Calculated properties

Calculations on tetragonal Pt7YSb2 (I4/mmm) with r2SCAN yield a states at Fermi level with spin-orbit coupling of 0.29 per eV per atom.

With r2SCAN, we obtain for trigonal InPd3Sc2 (P-3m1) a bulk modulus of 127 GPa.